crystal; case; functional; remark; result
β-Si₃N₄(0001) terminated with 6.0 NH₂ and 6.0 NH groups per nm²; reaction N-H* + InEt3 → N-InEt2* + C2H6 (first ligand exchange), lateral cell size 1.50 nm²; rev-vdW-DF2//r2SCAN+rVV10; r2SCAN+rVV10 missed its lab check on barriers; "energy barrier relative to the adsorbed reactants 1.23 eV; TS energy relative to isolated reactants 0.18 eV; ΔE‡_rev (adsorbed products → TS) 1.34 eV; overall kinetic barrier (largest E_later − E_earlier over all pairs of states, counting desorption) 1.23 eV"
a free-standing (100) film of 6 cation layers cut from α-PbO2-type (Pbcn) TiO2; indexed on a 4.5 × 5.5 × 4.9 Å cell, with 1 H2O taken up on each face per 27 Å² cell; r2SCAN+rVV10; not checked against measurements; "mean cation Bader charge Q_B in cation layer 1 from the surface, averaged over the upper and lower faces 2.30 e; mean cation Bader charge Q_B in cation layer 2 from the surface, averaged over the upper and lower faces 2.35 e; mean cation Bader charge Q_B in cation layer 3 from the surface, averaged over the upper and lower faces 2.35 e"